DFT (PBEsol) predicts that H/Pd(100) (single adatom) has a d(ad–Pd), shortest, most stable site of 1.96 angstrom, a vertical distance above the outermost atom of the clean surface, at the minimum-energy site of 0.40 angstrom, a net Bader charge at the lowest-energy adsorption site of -0.05 e and an adatom local spin magnetic moment, magnitude, by Hirshfeld analysis at the energetically most favorable site of 0.00 Bohr magnetons.